Computed values

crystal, functional, remark, result
Fm-3m AcH2(110) on I-42d MgGeP2(001), r²SCAN+rVV10 with HSE06 band edges, this method failed a lab check: a barrier's change between two metals on one substrate, electron barrier 0.54 eV; hole barrier 1.55 eV
Cu(110)/Sb₂Te₃ monolayer junction, r²SCAN+rVV10 with HSE06 band edges, "the sheet didn't stay whole; this method failed a lab check: a barrier's change between two contacts, against spectra", electron barrier -0.291 eV; hole barrier 1.025 eV
Ag(001)/AlF₃(011̄2) (rhombohedral trifluoride structure), r²SCAN+rVV10 with HSE06 band edges, -, electron barrier 1.97 eV
P-3m1 Co2AlSi2(01-11) on F-43m GaSb(100), r²SCAN+rVV10 with HSE06 band edges, this method failed a lab check: a barrier's change between two metals on one substrate, electron barrier 0.48 eV; hole barrier 0.14 eV